Simulation summary

Formula, Symmetry, Functional, Result
Al1 As2 Ni5, Immm, r2SCAN meta-GGA, nearest neighbours (Ni–As) 2.31 Å; nearest neighbours (Ni–Al) 2.50 Å
K2CrPu3O12, C2/m, r2SCAN meta-GGA, nearest neighbours (Pu–O) 1.90 Å; nearest neighbours (Cr–O) 1.91 Å; nearest neighbours (K–O) 2.82 Å
Al5 Fe1 Rh6, Cmmm, r2SCAN meta-GGA, nearest neighbours (Rh–Al) 2.57 Å; nearest neighbours (Fe–Rh) 2.58 Å
Ag2 Br6 Na1 Sc1, R3, r2SCAN+rVV10, nearest neighbours (Sc–Br) 2.66 Å; nearest neighbours (Ag–Br) 2.77 Å; nearest neighbours (Na–Br) 2.86 Å
Ga12 Pd1 Y4, Im-3m, r2SCAN meta-GGA, nearest neighbours (Pd–Ga) 2.55 Å; nearest neighbours (Ga–Ga) 2.76 Å; nearest neighbours (Y–Ga) 3.03 Å
Ce2 K2 Se5, Cmce, r2SCAN+rVV10, nearest neighbours (Ce–Se) 2.84 Å; nearest neighbours (K–Se) 3.24 Å
Ag1 Al1 Y1, Pnma, r2SCAN meta-GGA, nearest neighbours (Ag–Al) 2.64 Å; nearest neighbours (Y–Ag) 3.12 Å
C2 S1 Sc4, Cmcm, r2SCAN meta-GGA, nearest neighbours (Sc–C) 2.27 Å; nearest neighbours (Sc–S) 2.59 Å
K2BeSi4O10, P21/c, r2SCAN meta-GGA, nearest neighbours (Si–O) 1.57 Å; nearest neighbours (Be–O) 1.60 Å; nearest neighbours (K–O) 2.65 Å
Ce1 Li2 S3, C2/m, r2SCAN meta-GGA, nearest neighbours (Li–S) 2.68 Å; nearest neighbours (Ce–S) 2.71 Å
CaPb2(BO3)2, C2/m, r2SCAN meta-GGA, nearest neighbours (B–O) 1.35 Å; nearest neighbours (Ca–O) 2.32 Å; nearest neighbours (Pb–O) 2.44 Å
Br2 I2 U1, C2/c, r2SCAN+rVV10, nearest neighbours (U–Br) 2.86 Å; nearest neighbours (U–I) 2.88 Å
Ga1 I6 O18 Rb3, P-1, r2SCAN meta-GGA, nearest neighbours (I–O) 1.80 Å; nearest neighbours (Ga–O) 1.97 Å; nearest neighbours (Rb–O) 2.78 Å
Cr2 Te4 Ti1, Cm, r2SCAN meta-GGA, nearest neighbours (Ti–Te) 2.72 Å; nearest neighbours (Cr–Te) 2.76 Å
Cs3La2YSe6, C2/m, r2SCAN+rVV10, nearest neighbours (Y–Se) 2.91 Å; nearest neighbours (La–Se) 3.02 Å; nearest neighbours (Cs–Se) 3.58 Å
Ga3 Sc4 Sn1, Imm2, r2SCAN meta-GGA, nearest neighbours (Ga–Ga) 2.59 Å; nearest neighbours (Ga–Sn) 2.72 Å; nearest neighbours (Sc–Ga) 2.79 Å